First-principles data

Sc6Sb5Te (space group C2/m, monoclinic)
functional: vdW-DF3-opt1
remark: doubtful: it includes the strain energy of another functional's geometry
formation energy: -1.08 eV per atom

Sr2MgSb2 (100) surface (space group Cmc2_1, orthorhombic), d_slab = 9.5 Å
functional: revTPSS
electron affinity: 2.88 eV

PdNi3In6 (space group P3m1), (11-20) surface, 8.8 Å film
functional: r2SCAN
mean distance to the nearest neighbour: 2.618 Å
distance between the film's outermost nuclei: 7.017 Å
shortest distance between two atoms: 2.553 Å

Hf3Te2 (space group I4/mmm, tetragonal)
functional: optB88-vdW
density of states within about 0.4 eV of the Fermi level: 0.665 states/eV per atom